Q: What does MACE-MPA-0 (machine-learned potential) give for InAuNiSn (space group P3m1)?
A: The elastic modulus C44 is 37.34 GPa, the Poisson's ratio from the Hill-averaged bulk and shear moduli is 0.337, the longitudinal acoustic velocity (polycrystalline average) is 3.520 km/s, the v_t (polycrystal) is 1.744 km/s and the Debye temperature (elastic) is 213.4 K.